Simulation summary

AlCuRh2 in P4/mmm, neutral Al_Rh, 32-atom supercell, referenced to the pure elements; r2SCAN meta-GGA; energy of formation -0.41 eV
Sn5Ge7 in P3m1, neutral V_Ge (site 2 of 7), Sn-rich environment, 36 atoms per supercell; r2SCAN meta-GGA; energy of formation 2.16 eV
Mo2Ta2S7Te in P3m1, neutral V_S (site 7 of 7), 36-atom supercell, referenced to the pure elements; r2SCAN+D3(BJ); energy of formation 3.23 eV
Ga3PtZr2 in P63/mmc, neutral Zr_Pt, 36-atom supercell, referenced to the pure elements; DFT (PBEsol); energy of formation 2.30 eV